{"compound": "free-standing (111) slab of polar orthorhombic (Pca21) Hf0.5Zr0.5O2 with 4 cation layers", "system": "polar axis along c, alternating Hf and Zr planes, 4 H2O adsorbed on each surface and 1 H⁺ transferred from the positive to the negative surface per 45 Å² cell", "method": "one-shot HSE06 on r²SCAN+rVV10 orbitals and geometries", "remark": "this method missed its lab check; some molecules are loosely bound and turn easily; sensitive to the arrangement of H; the k-mesh can miss a band edge", "ionisation energy (from the bulk band edge, polarization's positive face) [eV]": 6.68, "ionisation energy (from the bulk band edge, polarization's negative face) [eV]": 6.07}